HSE06 on r2SCAN geometries run on Bi-doped GaN (P63mc, 2.78% of N sites substituted, 1.2×10²¹ cm⁻³), periodic array of neutral dopants, at the undoped r2SCAN lattice, no spin-orbit coupling (remark: not checked against measurements) finished: calculated mean energy of the second-lowest Bi p level in the gap (above the valence band edge) = 1.59 eV, calculated bottom of the second-lowest Bi p level in the gap (above the valence band edge) = 1.51 eV, calculated top of the second-lowest Bi p level in the gap (above the valence band edge) = 1.72 eV, filling of the second-lowest Bi p level in the gap = 100 %, share on Bi of the second-lowest Bi p level in the gap = 35 %